| Crystal | Symmetry | System | Method | Remark | Carbon-13 contact hyperfine coupling [MHz] | ¹³C anisotropic hyperfine parameter b (A∥ = a + 2b) [MHz] | N↑ − N↓ in the atom's Voronoi cell [electrons] |
|---|---|---|---|---|---|---|---|
| 4H-silicon carbide | P6_3mc, hexagonal | Al incorporated on the Si sublattice next to an interstitial F atom, 4H polytype, charge -1, spin 1/2, on the hexagonal site of Si, about C1 symmetry, nucleus: C with 3 Si at 1.85 to 1.87 Å and 1 Al at 1.94 Å, 3.4 Å from the atom with the most spin | PBEsol on HSE06 geometries | this charge is never the stable one | 9.00 | 4.12 | 0.038 |